DFT results

orthorhombic intermetallic SrMgAuGa2 (space group Imm2) / DFT (r2SCAN) / 5d-projected electron count per Au site in the occupied bands: 9.7 / occupied Au 5d band center relative to the Fermi level: -4.97 eV / 4s-projected electron count per Ga site in the occupied bands: 1.4 / occupied Ga 4s band center relative to the Fermi level: -6.25 eV / 4p-projected electron count per Ga site in the occupied bands: 2.8 / occupied Ga 4p band center relative to the Fermi level: -2.49 eV
monoclinic CuZnS2O8 (space group C2/m) / DFT (r2SCAN) / DOS effective mass md* of the conduction band: 12 m_e / effective DOS Nc (T = 300 K): 1e+21 cm^-3 / ΔE to next CB (same spin): 3.39 eV / hole effective mass: 2.6 m_e / mh* (DOS): 2.4 m_e / effective density of states in the valence band at room temperature: 9.6e+19 cm^-3
triclinic V2EuO2F8 (space group P-1), Eu-151 Mossbauer data / r2SCAN+rVV10 / Eu Mössbauer isomer shift with respect to EuF3: -6.7 mm/s
orthorhombic intermetallic ScCu5Al7 (space group Imm2) / DFT (r2SCAN) / average Bader charge of Sc: 1.46 e / average Bader charge of Cu: -1.44 e / average Bader charge of Al: 0.82 e
monoclinic magnesium rhodium iridium boride Mg2Rh3Ir3B4 (space group Pm) / DFT (r2SCAN) / CIE L*: 74 / CIELAB red-green coordinate a*: 0.00 / CIELAB b*: 3 / CIE 1976 a,b chroma: 3
tetragonal intermetallic CaZrBi (space group I4/mmm) / r2SCAN+rVV10 / average interband ε₂ between 800 and 2500 nm: 13
Y3Ga3Cr2O12 (space group Ia-3d) / r2SCAN+U / valence-band separation Ev1 − Ev2 within the VBM spin channel: 0.00 eV
rhombohedral intermetallic Sr2LaMg9 (space group R-3m) / DFT (r2SCAN) / average volume of strontium atoms by Bader partitioning: 23.9 Å³ / average volume of lanthanum atoms by Bader partitioning: 32.4 Å³ / average volume of magnesium atoms by Bader partitioning: 29.5 Å³